{"formula": "bare Ru(0001) slab", "case": "surface Ru atom (bonded to 9 Ru, and to Ru of the adsorbate; level with the adsorbate-free surface's top heavy atom) beside intact adsorbed RuO4, areal coverage of 0.99 per square nanometer", "xc": "RPBE ΔSCF on r2SCAN+rVV10 geometries", "remark": "its lab check passed, but had no case like this; partly dissociated, with a bond stretched by over 18%; at best metastable, as a reacted form is lower", "EB(Ru 3d5/2) (EF = 0, calibrated to one experimental line) [eV]": 279.66, "ruthenium 3d5/2 core-electron binding energy shift (ΔCEBE) from the same level in the substrate [eV]": -0.34}
{"formula": "clean RuAl(110) surface", "case": "surface Ru atom (bonded to 6 Al and 4 Ru, and to O of the adsorbate; 0.1 Å above the adsorbate-free surface's top heavy atom) beside intact adsorbed H2O2, areal coverage of 1.00 per square nanometer", "xc": "RPBE ΔSCF on r2SCAN+rVV10 geometries", "remark": "its lab check passed, but had no case like this; its calibration, in a metal, may not carry over; at best metastable, as a reacted form is lower", "EB(Ru 3d5/2) (EF = 0, calibrated to one experimental line) [eV]": 278.86}